Calculated properties

1. monophosphate tungsten bronze W7O17(PO4)2: r²SCAN+U states at the Fermi level per eV per atom of its element (W 5d) 0.24, states at the Fermi level per eV per atom of its element (P 3p) 0.002, states at the Fermi level per eV per atom of its element (O 2p) 0.013
2. Na3Y3US8 in R-3m, rhombohedral: r²SCAN shifted to the HSE06 gap theoretical onset above band gap 0.06 eV, onset of direct absorption at 10 per μm 4.66 eV, direct absorption at 589 nm 0.00 per μm, efficiency of an ideal solar cell 0.5 μm thick by direct absorption 5.3 %
3. Ba2PoO in P4/nmm, tetragonal: r²SCAN+rVV10 hole mass (in the ab plane) 2.6 m_e, hole mass (along c) 0.37 m_e
4. CeBiNSe2 in P4/nmm, tetragonal: r²SCAN+rVV10 hole mass (in the ab plane) 0.89 m_e
5. CsSrAsBr6 in P312: r²SCAN+rVV10 shifted to the HSE06 gap refractive index at 589 nm (across c) 2.01, refractive index at 589 nm (along c) 1.99
6. Ti4Rh3 in R-3: r²SCAN field gradient Vzz (Rh) -3.40 ×10²¹ V/m², field gradient's asymmetry (Rh) 0.13
7. DyZnIn in P63/mmc, hexagonal: r²SCAN unscreened plasma energy of free electrons 3.98 eV, least unscreened plasma energy over polarisations 3.05 eV, lowest plasmon 12.87 eV, plasmonic quality −ε1/ε2 at 633 nm 0.12, sunlight absorbed by an opaque piece 45 %, daylight through a 10 nm film 37 %
8. TlCrAsO6 in C2, monoclinic: r²SCAN shifted to the HSE06 gap theoretical onset above band gap 0.00 eV, onset of direct absorption at 10 per μm 2.26 eV, direct absorption at 589 nm 7.1 per μm, efficiency of an ideal solar cell 0.5 μm thick by direct absorption 23.3 %
9. Ca5PdPt4 in P4/mmm: r²SCAN states at the Fermi level per eV per atom of its element (Ca 3d) 0.12, states at the Fermi level per eV per atom of its element (Pd 4d) 0.12, states at the Fermi level per eV per atom of its element (Pt 5d) 0.11
10. La3ZnSi3 in Imm2, orthorhombic: r²SCAN mean Bader charge (La) 1.28 e, mean Bader charge (Zn) -0.49 e, mean Bader charge (Si) -1.12 e
11. Pd3Cu2Au2 in C2/m, monoclinic: r²SCAN mean Bader charge (Pd) -0.05 e, mean Bader charge (Cu) 0.34 e, mean Bader charge (Au) -0.27 e
12. Ba2CeAg2Se5 in C2/m, monoclinic: HSE theoretical least direct gap 1.48 eV, theoretical band gap with spin-orbit coupling 1.09 eV, theoretical least direct gap with spin-orbit coupling 1.35 eV